α-cristobalite SiO2(101) with 4.9 NH2 per nm², band of the antisymmetric C-H stretch of CH3 bonded to Si (6 modes per cell) at the reacting site after the step N-H* + SiMe3(NMe2) → N-SiMe3* + HNMe2, 1.6 nm² cell; PBEsol (remark: not checked against measurements; one of several forms of this termination; the product may have lower forms); IR intensity per cell with the field normal to the surface: 14 km/mol
a-In-Ga-Zn-O (In:Ga:Zn = 1:4:1) containing an F_i defect, fluoride site at q = -1, bond lengths F–Ga 2.02 Å and F–In 2.11 Å, EF at the CBM, referenced to ½F₂; HISS (remark: a learned potential made the glass; not checked against measurements; one site in one model); defect formation energy E^f[X^q] for q = -1: -4.14 eV
melt-quenched amorphous InGaZnO₄ (quench rate 3 K/ps), In atom (bonded to 6 O at 2.10 to 2.26 Å), pristine structure from quench run 1; r²SCAN with semicore states (remark: such values missed their lab check, which had only other elements; a learned potential made the glass); ¹¹⁵In C_Q: -81 MHz
a 2-atom Ag cluster on W(110), lowest form found, unreacted with the surface; r²SCAN+rVV10 (remark: this method missed its lab check); average adatom–adatom binding energy per atom of the cluster, isolated-adatom reference (positive = attractive): 0.05 eV; detachment energy of one atom to an isolated adatom: 0.09 eV; ΔE per atom relative to bulk metal: -0.04 eV; cluster binding energy per atom with respect to atoms in vacuum (> 0 if bound): 3.21 eV
elemental silicon, interstitial N, charge 0, spin 1/2, about Cs symmetry, nucleus: Si with 1 N at 1.77 Å and 3 Si at 2.33 to 2.46 Å, 3.01 Å from the atom with the most spin; HSE06; local spin population from Voronoi analysis: 0.015 electrons; l = 0 projected spin population in the atom's PAW sphere: 0.006 electrons; p-orbital spin population in the atom's PAW sphere: 0.004 electrons; d-projected spin magnetization within the atom's PAW sphere: 0.001 electrons
ordered Hf₀.₅Zr₀.₅O₂ (Pc, no. 7), vacant O site complexed with Al on the Hf site, polar orthorhombic phase, Hf and Zr in alternate (001) planes, charge +2, spin 1/2, on the O site with 2 Hf and 2 Zr at a mean 2.19 Å, about C1 symmetry, nucleus: Hf with 7 O at 2.04 to 2.50 Å, 2.5 Å from the atom with the most spin; r²SCAN on HSE06 geometries; local spin population from Voronoi analysis: -0.005 electrons
the gas-phase dissociative ionization e⁻ + SnCl2(NEtMe) → SnCl2 + NEtMe⁺ (rearranged) + 2 e⁻; PBE0-D3(BJ)//ωB97X-D3(BJ) (remark: not checked against measurements); thermochemical threshold Eth(0 K): 6.33 eV
4H-carborundum (P6₃mc, no. 186), vacant C site complexed with P on the C site, 4H polytype, charge -1, on the C site with 4 Si at 1.88 to 1.90 Å, atom: C with 4 Si at 1.84 to 2.29 Å, 3.0 Å from the defect; PBEsol ΔSCF on r²SCAN geometries (remark: such values missed their lab check); C 1s core-level shift relative to the same site in the perfect crystal: -1.06 eV; C 1s binding energy minus its site-averaged value in the defect-free lattice: -1.08 eV
surface step Mo(CH₂CHCH₂)* + H* → Mo* + CH₃CHCH₂* on the Mo(321) surface; rev-vdW-DF2 (remark: the saddle is only one stage's, and another may be higher; DFT didn't follow the whole path); length of the breaking Mo-C bond in the transition state: 2.40 Å; TS C···H distance (bond formation): 1.54 Å; TS imaginary mode frequency with a frozen slab (absolute value): 1021 1/cm; q_ads(TS), net Bader charge: -0.74 e; ZPVE correction to the forward barrier height: -0.02 eV
wurtzite AlN (P63mc), interstitial Mo; DD-RSH-CAM (remark: a lower state may be missing; less sure for a partly filled d or f shell; this method missed its lab check); triple donor level (3+/2+) above Ev: 2.38 eV; triple donor level (3+/2+) below Ec: 4.02 eV; double donor level (2+/1+) above Ev: 3.38 eV; double donor level (2+/1+) below Ec: 3.02 eV; donor level (1+/0) above Ev: 4.35 eV; donor level (1+/0) below Ec: 2.04 eV
amorphous In-Ga-Zn oxide (In:Ga:Zn = 1:3:6), Zn atom (bonded to 4 O; 3.88 Å from the defect) at interstitial H (charge -1; as H on metal; nearest metals Ga at 1.6 Å, Zn at 1.9 Å, Zn at 2.6 Å, Ga at 2.7 Å and Ga at 3.1 Å); r2SCAN (remark: not checked against measurements; a learned potential made the glass; usually not the lowest form at this charge; without the cell's charged background, about 0.2 eV higher per unit of positive charge; with the core hole its sign may differ); ΔEB(Zn 1s, initial state) with respect to the pristine-film Zn average: -0.52 eV; change in the atom's initial-state Zn 1s binding energy on introducing the defect: 0.14 eV
the reaction SiCl2N(CH3)2* → N(CH3)2* + SiCl2* on Si-terminated C54-TiSi2(111); rev-vdW-DF2 (remark: this method missed its lab check); Ea from the adsorbed reactant: 0.70 eV